Calculated properties

Crystal, Case, Theory, Remark, Result
clean W(110), "reaction HfCl4 → HfCl3* + Cl* at a full inhibitor layer of butyl(dimethylamino)dimethylsilane (bound by SiMe2(nBu)(NMe2) → SiC8H20N* + ½ H2; 2.0 per nm²), A = 1.48 nm², P = 10 Pa", transition-state theory on rev-vdW-DF2//r²SCAN+rVV10, "not checked against measurements; from a constrained structure, not a true saddle; the inhibitors move aside, over an unknown barrier; the product can fall back, so it assumes a further step that takes 1 s; the top may be a constrained point on the way into the layer; with estimated vibrations", "log10(r_net / s⁻¹) per site at 150 °C, competing reactions neglected 1.6; log10(r_net / s⁻¹) per site at 250 °C, competing reactions neglected -1.4; log10(r_net / s⁻¹) per site at 350 °C, competing reactions neglected -3.4"
non-crystalline Si3N4 with 4.3 surface NH2 and 4.3 surface NH per square nanometer, "reaction APTES → SiC9H23NO3* (in which the surface's N-Si bond parts; APTES = (3-aminopropyl)triethoxysilane), A = 1.16 nm², P = 10 Pa", transition-state theory on r²SCAN+rVV10, "this method missed its lab check on sticking probabilities; crowded by its periodic images; its edge-sharing tetrahedra may be unusually reactive; one patch of a glass that a learned potential made; other bonds change too; the product can fall back, so it assumes a further step that takes 1 s; the slab has a lower form; with estimated vibrations", "log10(r_net / s⁻¹) per site at 150 °C, competing reactions neglected -5.0; log10(r_net / s⁻¹) per site at 250 °C, competing reactions neglected -4.4; log10(r_net / s⁻¹) per site at 350 °C, competing reactions neglected -4.1; log10(r_net / s⁻¹) per site at 450 °C, competing reactions neglected -4.7"
clean Co(0001), "reaction Ru(tmm)(CO)3 → Ru(tmm)(CO)2* + CO* (Ru(tmm)(CO)3 = tricarbonyl(trimethylenemethane)ruthenium) at a full inhibitor layer of ethanol (bound by EtOH → C2H5O* + ½ H2; 5.4 per nm²), less one molecule per cell,, A = 1.47 nm², P = 10 Pa", transition-state theory on rev-vdW-DF2//r²SCAN+rVV10, "not checked against measurements; from a constrained structure, not a true saddle; the product can fall back, so it assumes a further step that takes 1 s; the reference layer relaxed to a lower form; the top may be a constrained point on the way into the layer; with estimated vibrations", "log10(r_net / s⁻¹) per site at 150 °C, competing reactions neglected -12.0; log10(r_net / s⁻¹) per site at 250 °C, competing reactions neglected -11.9; log10(r_net / s⁻¹) per site at 350 °C, competing reactions neglected -12.4"
amorphous SiO2 with 4.1 OH per nm², "reaction OctPO3H2 → C8H18O3P* + H* (by O-H scission, opening one of the surface's Si-O bonds; OctPO3H2 = octylphosphonic acid), 2.90 nm² cell, gas at 10 Pa", transition-state theory on optB88-vdW//r²SCAN+rVV10, "r2SCAN+rVV10 missed its lab check on sticking probabilities; a lower path may exist; one patch of a glass that a learned potential made; the product can fall back, so it assumes a further step that takes 1 s; the slab has a lower form", "log10(r_net / s⁻¹) per site at 150 °C, competing reactions neglected -0.5; log10(r_net / s⁻¹) per site at 250 °C, competing reactions neglected -0.5; log10(r_net / s⁻¹) per site at 350 °C, competing reactions neglected -1.9; log10(r_net / s⁻¹) per site at 450 °C, competing reactions neglected -4.0"
amorphous HfO2 with 6.7 OH per nm², "reaction O-H* + Ru(EtCp)2 → O-Ru(EtCp)* + EtCpH (Ru(EtCp)2 = bis(ethylcyclopentadienyl)ruthenium) at a full inhibitor layer of 3-hexyne (bound by hexyne + H* → C6H11*; 2.5 per nm²), less one molecule per cell,, 1.19 nm² cell, gas at 10 Pa", transition-state theory on ωB97M-V//r²SCAN+rVV10, "not checked against measurements; crowded by its periodic images; from a constrained structure, not a true saddle; one patch of a glass that a learned potential made; with estimated vibrations", "log10(r_net / s⁻¹) per site at 150 °C, competing reactions neglected -20.2; log10(r_net / s⁻¹) per site at 250 °C, competing reactions neglected -16.3; log10(r_net / s⁻¹) per site at 350 °C, competing reactions neglected -13.9"
"H-terminated Si(100)-(2×1), one H per surface dimer atom", "reaction Si-H* + HfCp(OMe)3 → Si-OMe* + HfH(C5H5)(OMe)2 (HfCp(OMe)3 = (cyclopentadienyl)trimethoxohafnium), A = 1.18 nm², P = 10 Pa", transition-state theory on HSE06-D3(BJ)//r²SCAN+rVV10, r2SCAN+rVV10 missed its lab check on sticking probabilities; the saddle covers only part of the step, "log10(r_net / s⁻¹) per site at 150 °C, competing reactions neglected -5.1; log10(r_net / s⁻¹) per site at 250 °C, competing reactions neglected -4.9; log10(r_net / s⁻¹) per site at 350 °C, competing reactions neglected -4.8; log10(r_net / s⁻¹) per site at 450 °C, competing reactions neglected -4.6"
clean Ru(0001), "reaction Hf(NMe2)4 → C8H23HfN4* + H* (by C-H scission; Hf(NMe2)4 = tetrakis(dimethylamido)hafnium) at a full inhibitor layer of thiophene (bound by thiophene → C4H4S*; 2.5 per nm²), A = 1.57 nm², P = 10 Pa", transition-state theory on rev-vdW-DF2//r²SCAN+rVV10, not checked against measurements; assumes that the H is carried off; with estimated vibrations, "log10(r_net / s⁻¹) per site at 150 °C, competing reactions neglected -1.6; log10(r_net / s⁻¹) per site at 250 °C, competing reactions neglected -2.6; log10(r_net / s⁻¹) per site at 350 °C, competing reactions neglected -3.2"
a-Al2O3 with a surface OH coverage of 7.2 per nm², "reaction O-H* + Mo(NtBu)2(NMe2)2 → O-Mo(NtBu)2(NMe2)* + HNMe2 (Mo(NtBu)2(NMe2)2 = bis(tert-butylimido)bis(dimethylamido)molybdenum) at a full inhibitor layer of aniline (bound by aniline + OH* → C6H6N* + H2O; 4.5 per nm²), less one molecule per cell,, A = 1.11 nm², P = 10 Pa", transition-state theory on rev-vdW-DF2//r²SCAN+rVV10, "not checked against measurements; crowded by its periodic images; from a constrained structure, not a true saddle; one patch of a glass that a learned potential made; the final products' energy is unknown; the slab has a lower form; with estimated vibrations", "log10(r_net / s⁻¹) per site at 150 °C, competing reactions neglected -72.3; log10(r_net / s⁻¹) per site at 250 °C, competing reactions neglected -59.6; log10(r_net / s⁻¹) per site at 350 °C, competing reactions neglected -50.9"
pristine TiN(100), "reaction SiMe3(NEt2) → C7H18NSi* + H* (by C-H scission, with the H going to the surface's N; SiMe3(NEt2) = (diethylamino)trimethylsilane), A = 1.16 nm², P = 10 Pa", transition-state theory on r²SCAN+rVV10, "this method missed its lab check on sticking probabilities; the product can fall back, so it assumes a further step that takes 1 s; with estimated vibrations", "log10(r_net / s⁻¹) per site at 150 °C, competing reactions neglected -13.3; log10(r_net / s⁻¹) per site at 250 °C, competing reactions neglected -13.6; log10(r_net / s⁻¹) per site at 350 °C, competing reactions neglected -13.7; log10(r_net / s⁻¹) per site at 450 °C, competing reactions neglected -13.8"
"amorphous Si2N2O functionalized with NH2 at 1.7/nm², OH at 3.4/nm² and NH at 3.4/nm²", "reaction O-H* + Ru(EtCp)2 → O-Ru(EtCp)* + EtCpH (Ru(EtCp)2 = bis(ethylcyclopentadienyl)ruthenium), A = 1.18 nm², P = 10 Pa", transition-state theory on optB88-vdW//r²SCAN+rVV10, r2SCAN+rVV10 missed its lab check on sticking probabilities; its edge-sharing tetrahedra may be unusually reactive; one patch of a glass that a learned potential made; the slab has a lower form, "log10(r_net / s⁻¹) per site at 150 °C, competing reactions neglected -16.7; log10(r_net / s⁻¹) per site at 250 °C, competing reactions neglected -12.6; log10(r_net / s⁻¹) per site at 350 °C, competing reactions neglected -9.9; log10(r_net / s⁻¹) per site at 450 °C, competing reactions neglected -8.0"
clean Cu(111), "reaction C2H3O2* → C2H3O* + O* at a full inhibitor layer of acetic acid (bound by AcOH → C2H3O2* + ½ H2; 6.7 per nm²), A = 1.48 nm² per cell", transition-state theory on optB88-vdW//r²SCAN+rVV10, "r2SCAN+rVV10 missed its lab check on layers' densities and losses; faster ways of decomposing weren't searched; the product can fall back, so it assumes a further step that takes 1 s; the products may lie far above their lowest places", "log10(r_net / s⁻¹) per site at 150 °C, competing reactions neglected -27.6; log10(r_net / s⁻¹) per site at 250 °C, competing reactions neglected -22.3; log10(r_net / s⁻¹) per site at 350 °C, competing reactions neglected -18.7; log10(r_net / s⁻¹) per site at 450 °C, competing reactions neglected -16.1"
a-TiO2 with a surface OH coverage of 4.1 per nm², "reaction C5H13O3Si* + H2 → C5H14O3Si + H* at a full inhibitor layer of trimethoxy(propyl)silane (bound by Si(nPr)(OMe)3 + H* → SiC5H13O2* + CH4O; 2.0 per nm²), A = 1.46 nm², P = 10 Pa", transition-state theory on HSE06-D3(BJ)//r²SCAN+rVV10, r2SCAN+rVV10 missed its lab check on layers' densities and losses; one patch of a glass that a learned potential made; the loss may only thin the layer; with estimated vibrations, "log10(r_net / s⁻¹) per site at 150 °C, competing reactions neglected -20.6; log10(r_net / s⁻¹) per site at 250 °C, competing reactions neglected -15.4; log10(r_net / s⁻¹) per site at 350 °C, competing reactions neglected -12.5; log10(r_net / s⁻¹) per site at 450 °C, competing reactions neglected -10.4"
bare TiSi2 (C54) (001), "reaction MoCl5 → MoCl4* + Cl* at a full inhibitor layer of (dimethylamino)trimethylsilane (bound by SiMe3(NMe2) → SiC3H9* + C2H6N*; 1.3 per nm²), A = 1.57 nm², P = 10 Pa", transition-state theory on r²SCAN+rVV10, "not checked against measurements; from a constrained structure, not a true saddle; other bonds change too; the product can fall back, so it assumes a further step that takes 1 s; the slab has a lower form; with estimated vibrations", "log10(r_net / s⁻¹) per site at 250 °C, competing reactions neglected -4.3; log10(r_net / s⁻¹) per site at 400 °C, competing reactions neglected -2.9; log10(r_net / s⁻¹) per site at 550 °C, competing reactions neglected -2.0"
"bare (010) surface plane of NiSi (Pnma indexing, shortest cell edge along b)", "reaction MoCl5 → MoCl4* + Cl* at a full inhibitor layer of (dimethylamino)trimethylsilane (bound by SiMe3(NMe2) → SiC5H14N* + ½ H2; 0.9 per nm²), A = 1.13 nm², P = 10 Pa", transition-state theory on rev-vdW-DF2//r²SCAN+rVV10, not checked against measurements; an unconfirmed saddle; other bonds change too; the slab has a lower form; with estimated vibrations, "log10(r_net / s⁻¹) per site at 250 °C, competing reactions neglected 4.1; log10(r_net / s⁻¹) per site at 400 °C, competing reactions neglected 4.1; log10(r_net / s⁻¹) per site at 550 °C, competing reactions neglected 4.0"
clean Rh(111), "reaction H2 → H* + H*, A = 0.99 nm², P = 10 Pa", transition-state theory on r²SCAN+rVV10, this method missed its lab check on barriers; assumes that the H is carried off; no saddle was found; r2SCAN+rVV10's magnetism here may be an artefact; the adsorbed molecule has a nearly broken bond, "log10(r_net / s⁻¹) per site at 150 °C, competing reactions neglected 5.3; log10(r_net / s⁻¹) per site at 250 °C, competing reactions neglected 5.2; log10(r_net / s⁻¹) per site at 350 °C, competing reactions neglected 5.2; log10(r_net / s⁻¹) per site at 450 °C, competing reactions neglected 5.1"
bare Mo(110), "reaction nPrCOOH → C4H7O* + O* + H* (in which further bonds part too; nPrCOOH = butanoic acid), 1.12 nm² cell, gas at 10 Pa", transition-state theory on optB88-vdW//r²SCAN+rVV10, r2SCAN+rVV10 missed its lab check on sticking probabilities; other bonds change too, "log10(r_net / s⁻¹) per site at 150 °C, competing reactions neglected 4.4; log10(r_net / s⁻¹) per site at 250 °C, competing reactions neglected 4.4; log10(r_net / s⁻¹) per site at 350 °C, competing reactions neglected 4.4; log10(r_net / s⁻¹) per site at 450 °C, competing reactions neglected 4.3"